Computed values

4H-SiC (P63mc), germanium dopant on a silicon site adjacent to a beryllium dopant on a silicon site, 4H polytype, charge -2, on the Si site with 4 C at 1.89 to 1.90 Å, atom: C with 2 Si at 1.83 Å, 1 Be at 1.87 Å and 1 Ge at 1.91 Å, 1.9 Å from the defect
functional: PBEsol ΔSCF on r2SCAN geometries
remark: such values missed their lab check
C 1s core-level shift relative to the same site in the perfect crystal: -1.58 eV
ΔEB(C 1s) relative to the perfect-crystal C site average: -1.55 eV

C substituting for Si at the coincidence interface of C54 TiSi2(001) with bcc Ta(110), one solute atom per 1.18 nm², matched at 6:15 surface cells, rotated by 10.7°, Ta strained by 1.6% and 0.2%, with a the shortest axis and c the longest
functional: RPBE
remark: the same calculation in r2SCAN missed its lab check; an idealized interface, with no sites tried inside the Ta; a lower, rearranged form isn't counted; the conductor would break within itself first
Δ(2γ_int) per solute atom in the Rice-Wang model, solute on the TiSi2 fracture surface (negative = embrittling): -0.71 eV

CH2OH(ads) → CH2(ads) + OH(ads) on Ni2Al3(10-11) with Al termination
functional: RPBE//rev-vdW-DF2
activation barrier relative to the adsorbed reactant: 0.57 eV

monoclinic HfO2 (P21/c), In on Hf's site next to N on O's site, charge +3, spin 1/2, on the O site with 3 Hf at a mean 2.08 Å, about C1 symmetry, nucleus: N with 2 O at 1.34 to 1.37 Å and 2 Hf at 2.43 to 2.58 Å, part of the defect and with the most spin
functional: HSE06 hybrid DFT
principal component of A(¹⁴N) with the smallest absolute value: 0.39 MHz
¹⁴N HFC principal value Aii (second largest in magnitude): 2.03 MHz
¹⁴N hyperfine A-tensor eigenvalue with the largest absolute value: 124 MHz
core contribution to A_iso(¹⁴N): -40.5 MHz

amorphous Ga-Zn-O with Ga:Zn = 1:1, Zn atom (bonded to 4 O; 2.43 Å from the defect) at interstitial H (charge -1; as a hydroxyl; nearest metals Zn at 2.4 Å, Ga at 2.5 Å, Ga at 2.6 Å, Zn at 2.7 Å and Ga at 3.0 Å)
functional: HSE06 on r2SCAN geometries
remark: such values missed their lab check; a learned potential made the glass; metals trap two of the electrons; includes a lasting rearrangement of the glass
⁶⁷Zn quadrupole coupling C_Q (eQV_zz/h): -23.4 MHz

initially bare Mo(100), then modified (added S: 2.5 per nm²), recoil ejection of Mo from the surface, kick along the outward normal to the Mo atom, which has 9 Mo-Mo and 1 Mo-S bonds to the surface and lies 0.98 Å below the highest atom, 0.79 nm² cell at 0 K, one trajectory after a recoil of 7.046 eV
functional: r2SCAN molecular dynamics
maximum force opposing ejection of the Mo atom: 3.59 eV/Å
molybdenum height increase Δh at peak force: 0.55 Å
zenith angle of the direction of travel as the ejected Mo clears the surface: 30 °
in-plane kinetic energy of Mo on leaving the surface: 0.12 eV
total kinetic energy of the slab atoms at the moment the Mo comes clear: 0.33 eV
maximum displacement magnitude among slab atoms when the Mo recoil has just cleared the surface: 0.28 Å

one strontium atom on an unsupported 1H-NbS2 monolayer with a pair of sulfur vacancies stacked directly above one another in the two faces, where it lands
functional: rev-vdW-DF2
remark: the same calculation in r2SCAN+rVV10 missed its lab check
distance from the sheet's mid-plane: 2.85 Å

amorphous In-Ga-O with In:Ga = 2:1, O atom (bonded to 4 In; 3.60 Å from the defect) at an O vacancy (charge 0; the missing O was bonded to 2 In and 1 Ga; nearest metals Ga at 1.5 Å, In at 1.9 Å, In at 2.4 Å, In at 3.2 Å and Ga at 3.3 Å)
functional: r2SCAN meta-GGA
remark: not checked against measurements; a learned potential made the glass; with the core hole its sign may differ
initial-state O 1s binding energy relative to the average for oxygen in the defect-free film: -0.58 eV
initial-state oxygen 1s core-electron binding energy minus that of the same atom without the defect: 0.00 eV

O at the Σ5(001) twist GB in fcc Ir, substituting for Ir, 2.71 solute atoms per nm²
functional: LAK + Landauer transport
remark: the same calculation in r2SCAN missed its lab check on pure metals' clean boundaries; may not be converged
solute-induced increase in specific grain boundary resistance: 0.223 fΩ m²
area-normalized resistance: 0.847 fΩ m²
1 − T̄ (T̄ = mean electron transmission probability): 62.8 %
ballistic Landauer conductance per unit area: 0.7415 ×10¹⁵ S/m²

bulk ZnF2 (P42/mnm), etch reaction ZnF2(s) + 2 Hacnac(g) → Zn(acnac)2(g) + 2 HF(g) (acnac = 4-iminopent-2-en-2-olate)
functional: r2SCAN+rVV10
overall reaction energy per atom removed: 1.88 eV

Si0.5Ge0.5(100)-(2×1), with one H on each dimer atom, recoil ejection of GeH from the surface, kick along the outward normal to the group GeH as a whole, which has 3 Ge-Si bonds to the surface and whose Ge lies 1.49 Å below the highest atom, 1.22 nm² cell at 0 K
functional: HSE06 on r2SCAN geometries
remark: not checked against measurements
neutral GeH removal energy at frozen geometry: 6.52 eV

a-HfSiO4, reaction Si-O + NH3 → Si-NH2 + H-O of one molecule with one Si-O bond, at one 1.59 Å bond picked as typical, with the attacked Si bonded to 4 O, and the leaving O to 1 Si and 1 Hf at an angle of 157° to the bond
functional: rev-vdW-DF2 on r2SCAN+rVV10 geometries
remark: barely checked against measurements; a learned potential made the glass; probably about 0.2 eV too low, to judge by coupled cluster on molecules; the search is unsure in glasses with a metal; the attacked bond doesn't fully break; a higher saddle may lie on the way
E(TS) − E(free molecule) − E(empty glass): 1.56 eV